{"compound": "Ga5RhU", "space_group": "P4/mmm, No. 123", "system": "+2.4% [100] uniaxial strain", "method": "HSE06", "volume [Å³/atom]": 18.0}
{"compound": "PtPd6", "space_group": "C2/m, No. 12", "method": "GFN1-xTB (tight binding)", "volume [Å³/atom]": 16.0}